Computed values

NaCd4P3 in #166, (11-20) face, t_film = 10.8 Å
functional: PBEsol+D3(BJ)
remark: doubtful: it includes the strain energy of another functional's geometry
surface energy per unit area: 0.95 J m-2

Pt5Se8Te2 in P3m1, neutral Pt vacancy (site 1 of 5), 45-atom cell
functional: HSE06+D3(BJ)
density of states within about 0.4 eV of the Fermi energy: 0.215 states/eV per atom

LaPt4Zn6 in #187
functional: r2SCAN+SOC
density of states within about 0.4 eV of the Fermi energy: 0.344 states/eV per atom

AgTlS in #62, (010) face, t_film = 6.5 Å
functional: MS0
CBM depth below vacuum: 3.83 eV

BiIn3Se6 in P21/m, Hf substituting for Bi, 1 in 4
functional: r2SCAN+rVV10
energy of substitution: -2.26 eV

Zn2TiO4 in P4322, Se substituting for O (next to 1 Ti and 3 Zn), 1 in 16
functional: DD-PBE0
calculated largest spacing between adjacent energy levels near the Fermi level: 3.284 eV
calculated energy separation between the highest filled and lowest empty states: 3.284 eV
expt.: undoped Zn2TiO4 (cubic inverse spinel, Fd-3m): optical gap 3.44 eV (direct Tauc plot, phase assigned within multiphase powder, diffuse reflectance Tauc plot)

NiBiO4 in #109
functional: vdW-DF-C09
remark: doubtful: it includes the strain energy of another functional's geometry
E_form: -0.80 eV per atom

MgYPd in #62, (001) face, t_film = 17.1 Å
functional: BEEF-vdW
density of states within about 0.2 eV of the Fermi energy: 0.767 states/eV per atom

Rh4Ni5, (100)-oriented slab, parent-cubic {110} orientation, thickness of about 8 Å, with replacement of the outermost nickel by cobalt
functional: HSE06
remark: doubtful
E_vac − E_F: 4.15 eV

La2NiCuGe2 in #187, (11-20) face, t_film = 4.2 Å
functional: LDA
E_vac − E_F: 3.85 eV

SrCa3Ir2Rh6 in #160
functional: PET-OMAD-S (machine-learned potential)
polycrystalline shear modulus in the Voigt-Reuss-Hill approximation: 53.81 GPa
polycrystalline Young's modulus (Hill): 143.1 GPa
largest normal-mode wavenumber at the simulation cell's Brillouin-zone center: 254.9 cm-1
ΔE_mix vs. R-3m Ca2IrRh3 and R-3m Sr2IrRh3: 4.751 meV per atom
isotropic Poisson ratio (VRH): 0.330
longitudinal wave velocity of the polycrystalline aggregate: 4.712 km/s

Te2As2Se, neutral Te-on-Se antisite in a sheet, 60-atom cell, from the pure elements
functional: LAK
remark: doubtful: it includes the strain energy of another functional's geometry
formation energy: 0.43 eV

Cs4KH5 in #166, (11-20) face, t_film = 8.6 Å
functional: HSE06
calculated min. direct gap: 2.948 eV

InSb
functional: PBEsol
B_0: 43 GPa
expt.: bulk modulus 48 GPa (zincblende, low-temperature limit)

BaTi2HfO6 in #31, Rb_{Ba} defect, 1 out of 4
functional: SevenNet-0+D3(BJ) (machine-learned potential)
energy of substitution: 1.43 eV

YFe2BSi in #107
functional: PBEsol+DMFT
max. long-lived d moment (PM state): 1.204 Bohr magnetons
highest instantaneous on-site magnetic moment of the d electrons: 2.064 Bohr magnetons
quasi-particle mass in units of the bare band mass: 2.676